## Ge(111), with one H on each top Ge atom, after adsorbing 3.2 HCl per nm², removal of one surface atom as GeH2Cl(g), 1.25 nm² cell
rev-vdW-DF2//r²SCAN+rVV10 results
remark: not checked against measurements; a rebuilt layer, which a real surface needn't reach; an upper bound
removal energy of the most easily removed site found, with surface species providing any ligands: 2.97 eV